Computed values

gaseous Ni(EtCp)2⁻, doublet, rearranged, anion of: bis(ethylcyclopentadienyl)nickel | ωB97X-D3(BJ) | E_ZPE: 7.583 eV
non-crystalline In-Zn oxide of metal composition In:Zn = 1:1, O atom (neighbours Zn at 1.93 Å (which has 4 O), Zn at 1.97 Å (3 O), In at 2.21 Å (5 O), In at 2.49 Å (5 O); 2.77 Å from the defect) at an O vacancy holding one H (charge -1; as H on metal; the missing O was bonded to 2 In and 1 Zn; nearest metals In at 1.6 Å, In at 1.8 Å, Zn at 2.3 Å, In at 3.2 Å and In at 3.3 Å) | r²SCAN (remark: not checked against measurements; a learned potential made the glass; the structure isn't a minimum in HSE06; it may ionize in a larger cell; metals trap two of the electrons, and in HSE06 such forms are almost never as stable as charge +1; without the cell's charged background, about 0.2 eV higher per unit of positive charge; with the core hole its sign may differ) | O 1s XPS binding energy shift (initial-state approximation) referenced to the mean of all O sites in the defect-free film: 0.21 eV | initial-state contribution to the O 1s binding energy shift, referenced to the same atom with no defect present: 0.36 eV
wurtzite Al0.75Sc0.25N with Zr on 6.25% of the cation sites and compensating vacancies on 2.08% of the cation sites, (0001) film at +2% biaxial strain, one quasi-random Al32Sc12Zr3N48 cell, single domain | GGA-PBEsol (remark: the same calculation in r2SCAN+rVV10 missed its lab check; functionals disagree widely) | effective thin-film piezoelectric coefficient d33,f (substrate-clamped, along the surface normal): 31.74 pm/V
the Σ43 (335)[1-10] symmetric tilt grain boundary in bcc Ta | GGA-PBEsol (remark: not checked against measurements; a lower structure may exist; may depend on the cell's size) | work of separation: 5.05 J m-2
SiFI(a) → SiF(a) + I(a) on the Si-terminated (111) face of CoSi2 | harmonic transition-state theory on rev-vdW-DF2 (remark: this method missed its lab check on barriers) | log10 of the forward rate constant in s⁻¹ at 200 °C: 9.4 | log10 of the forward rate constant in s⁻¹ at 300 °C: 10.1 | log10 of the forward rate constant in s⁻¹ at 400 °C: 10.5 | log10 of the backward rate constant in site⁻¹ s⁻¹ at 300 °C and unit coverages: 6.9
Li single atom + V_S(top) + V_S(bottom), nearest pair, in free-standing 1T-HfS2 monolayer | HSE06+rVV10 on r2SCAN+rVV10 geometries (remark: the same calculation in r2SCAN+rVV10 missed its lab check) | saddle-point energy for permeation relative to the free atom: -0.58 eV | energy at the top of the pass-through path measured from the adatom state on the pristine monolayer: 2.17 eV
polar orthorhombic (Pca21) Hf0.5Zr0.5O2 with Mg on 6.25% of the cation sites and compensating vacancies on 3.12% of the O sites, ε_biax = +2%, (001) film, one Hf15Zr15Mg2O62 SQS, monodomain, axes: 1 long, 3 along P (P = 0 in fluorite) | r²SCAN (remark: not checked against measurements) | effective thin-film piezoelectric coefficient d33,f (substrate-clamped, along the surface normal): -3.91 pm/V
coherent interface of C54 TiSi2(001) with Al-terminated α-Al2O3(0001), surface cells 1:1, twist θ = 0.1°, ε(Al2O3) = 0.4% and -0.2%, a < b < c | r2SCAN+rVV10 (remark: not checked against measurements; an idealized interface; a lower structure may exist; the interface was relaxed in a higher electronic state) | work of separation for cleavage within the TiSi2, with its interfacial layer left attached: 2.72 J m-2